First-principles data

* Sc4NiB14 (space group P4/mnc): r²SCAN shortest B–B bond length 1.60 angstrom, minimum Ni–B interatomic distance 2.08 angstrom, minimum Sc–B interatomic distance 2.57 angstrom
* Tl2AgAuTe2 (space group P-6m2): r²SCAN+rVV10 minimum Ag–Te interatomic distance 2.73 angstrom, minimum Au–Te interatomic distance 2.73 angstrom, minimum Tl–Ag interatomic distance 3.54 angstrom
* Sc2ZrRh (space group Imm2): r²SCAN minimum Zr–Rh interatomic distance 2.66 angstrom, minimum Sc–Rh interatomic distance 2.68 angstrom
* C5H11Cl2N3 (space group P2_1): r²SCAN+rVV10 minimum H–N interatomic distance 1.03 angstrom, minimum C–H interatomic distance 1.08 angstrom, shortest C–C bond length 1.36 angstrom, minimum H–Cl interatomic distance 2.05 angstrom
* Li2SbAsS4 (space group Imma): r²SCAN minimum As–S interatomic distance 2.62 angstrom, minimum Li–S interatomic distance 2.62 angstrom, minimum Sb–S interatomic distance 2.73 angstrom
* Pd6PtAl (space group P4/mmm): r²SCAN shortest Pd–Pd bond length 2.70 angstrom, minimum Pd–Al interatomic distance 2.73 angstrom, minimum Pd–Pt interatomic distance 2.75 angstrom
* TaRuIrPt (space group Pmmm): r²SCAN minimum Ir–Pt interatomic distance 2.73 angstrom, minimum Ta–Ru interatomic distance 2.73 angstrom
* Sc5Rh4Al (space group P4/mmm): r²SCAN minimum Sc–Rh interatomic distance 2.76 angstrom, minimum Sc–Al interatomic distance 2.92 angstrom
* Tl5At2F3 (space group C2/m): r²SCAN+rVV10 minimum Tl–F interatomic distance 2.39 angstrom, minimum Tl–At interatomic distance 3.53 angstrom
* NiPt (space group Pmmm): r²SCAN shortest Ni–Ni bond length 2.51 angstrom, shortest Pt–Pt bond length 2.57 angstrom, minimum Ni–Pt interatomic distance 2.64 angstrom
* AlTaS4 (space group P2/m): r²SCAN+rVV10 minimum Al–S interatomic distance 2.38 angstrom, minimum Ta–S interatomic distance 2.44 angstrom
* IrSbTe (space group P2_1/c): r²SCAN minimum Ir–Sb interatomic distance 2.63 angstrom, minimum Ir–Te interatomic distance 2.66 angstrom
* Eu6SbO12 (space group R-3): r²SCAN minimum Sb–O interatomic distance 2.01 angstrom, minimum Eu–O interatomic distance 2.22 angstrom
* C4H10BrNO (space group P2_1/c): r²SCAN+rVV10 minimum H–N interatomic distance 1.04 angstrom, minimum C–H interatomic distance 1.09 angstrom, minimum C–O interatomic distance 1.42 angstrom, minimum H–Br interatomic distance 2.26 angstrom
* La2PtCu4Ga3 (space group P-4m2): r²SCAN minimum Cu–Ga interatomic distance 2.45 angstrom, minimum Pt–Cu interatomic distance 2.54 angstrom, minimum La–Cu interatomic distance 3.21 angstrom
* RbOsNbO6 (space group Cm): r²SCAN minimum Os–O interatomic distance 1.82 angstrom, minimum Nb–O interatomic distance 1.87 angstrom, minimum Rb–O interatomic distance 2.99 angstrom
* SrIn2(P2O7)2 (space group C2/c): r²SCAN minimum P–O interatomic distance 1.49 angstrom, minimum In–O interatomic distance 2.11 angstrom, minimum Sr–O interatomic distance 2.66 angstrom
* Te17Se12 (space group P1): r²SCAN+rVV10 shortest Se–Se bond length 2.39 angstrom, minimum Te–Se interatomic distance 2.47 angstrom, shortest Te–Te bond length 2.73 angstrom
* C8H4Br6 (space group P2_1/c): r²SCAN+rVV10 minimum C–H interatomic distance 1.08 angstrom, shortest C–C bond length 1.38 angstrom, minimum C–Br interatomic distance 1.95 angstrom
* C3H16N6O2S3 (space group C2/c): r²SCAN+rVV10 minimum H–O interatomic distance 0.98 angstrom, minimum H–N interatomic distance 1.01 angstrom, minimum C–N interatomic distance 1.33 angstrom, minimum C–S interatomic distance 1.72 angstrom
* Ag2Fe2Cl7 (space group P2_1): r²SCAN+U+rVV10 minimum Fe–Cl interatomic distance 2.19 angstrom, minimum Ag–Cl interatomic distance 2.49 angstrom
* C15H15FN2OS (space group Cc): r²SCAN+rVV10 minimum C–S interatomic distance 1.73 angstrom
* ZnSeO4 (space group Pmn21): r²SCAN minimum Se–O interatomic distance 1.62 angstrom, minimum Zn–O interatomic distance 2.03 angstrom
* C8H8ClN3O5Ru (space group P-1): r²SCAN+rVV10 minimum H–Cl interatomic distance 2.31 angstrom
* CeNi2Sn2 (space group P4/nmm): r²SCAN minimum Ni–Sn interatomic distance 2.50 angstrom, minimum Ce–Ni interatomic distance 3.27 angstrom
* AgNiRuF6 (space group P-31c): r²SCAN+U minimum Ru–F interatomic distance 2.01 angstrom, minimum Ni–F interatomic distance 2.02 angstrom, minimum Ag–F interatomic distance 2.44 angstrom
* SC16 CuCl: r²SCAN minimum Cu–Cl interatomic distance 2.33 angstrom
* LaNi3Rh2 (space group Cmmm): r²SCAN shortest Ni–Ni bond length 2.40 angstrom, minimum Ni–Rh interatomic distance 2.53 angstrom, minimum La–Ni interatomic distance 2.97 angstrom
* Sr2Rh2Si (space group C2/c): r²SCAN minimum Rh–Si interatomic distance 2.37 angstrom, minimum Sr–Rh interatomic distance 3.14 angstrom
* NiRuAs (space group P2_1/m): r²SCAN minimum Ni–As interatomic distance 2.26 angstrom, minimum Ru–As interatomic distance 2.39 angstrom
* BeGa2I4 (space group Cm): r²SCAN+rVV10 minimum Be–I interatomic distance 2.38 angstrom, minimum Ga–I interatomic distance 3.09 angstrom
* LaYMg2 (space group Fm-3m): r²SCAN minimum La–Mg interatomic distance 3.37 angstrom, minimum Y–Mg interatomic distance 3.37 angstrom